DFT results

- polar orthorhombic (Pca21) HfO2 with Sc on 9.38% of the cation sites and V on 9.38% of the cation sites, stress-free, one quasi-random Hf26Sc3V3O64 cell, uniform polarization reversal through the tetragonal structure: DFT (PBEsol) (remark: the same calculation in r2SCAN+rVV10 missed its lab check; the tetragonal structure is distorted; real films switch at far lower fields) theoretical intrinsic coercivity from the steepest slope of the polarization-reversal path, forward 35.5 MV/cm, intrinsic coercive field for backward switching, from the steepest slope of the energy path 30.1 MV/cm
- interstitial O in non-crystalline In-Zn oxide of metal ratio In:Zn = 5:1, where the defect of charge 0 is a peroxide species, each O coordinated to Zn and In, the first at 1.95 and 2.36 Å, the second at 2.12 and 2.15 Å, respectively: DFT (r2SCAN) (remark: a learned potential made the glass; not checked against measurements, and a related check on crystals missed; one site in one model; includes a lasting rearrangement of the glass) (0/2-) charge transition level above the VBM 0.50 eV
- threefold-coordinated Si atom bonded to two Si and one O, close to the HfO2/Si(001) interface, 0.4 Å into the Si from interface 1, the upper (001) face of Si against HfO2, total charge 0, reaction: Si• + NH3 → Si-NH2 + H: LC-ωPBE + transition-state theory with a kT/h prefactor (remark: one path at one site in one model; the bonds that change differ from those named; the released atom ends up bonded, not free; the products have a lower arrangement; not checked against measurements) log10 of the ZPE-corrected reverse rate constant in s⁻¹ at 125 °C 6.8, log10 of the ZPE-corrected reverse rate constant in s⁻¹ at 400 °C 9.5
- transfer of one iodine atom from ScI3* to the surface, leaving ScI2*, on Al/Sc-terminated Al3Sc(111) with Sc preadsorbed at an areal density of 10.3 nm⁻², 1.16 nm² surface supercell: harmonic transition-state theory on rev-vdW-DF2 (remark: this method missed its lab check on clean surfaces' barriers; an adsorbed state may be short-lived; it may split as it lands; the saddle has no imaginary mode on a rigid slab; may be too fast, as any rise to the separated fragments isn't counted) log10(k_f/s⁻¹) at 200 °C 11.2, log10(k_f/s⁻¹) at 300 °C 11.5, log10(k_f/s⁻¹) at 400 °C 11.7